First-principles data

Crystal	Space group	Theory	Dimensionless Fröhlich carrier–phonon coupling (greater of α_e and α_h, r²SCAN phonons)
CaNbO₂N (calcium niobium oxynitride)	#26	r2SCAN's bands and phonons, by Fröhlich's formula	2.9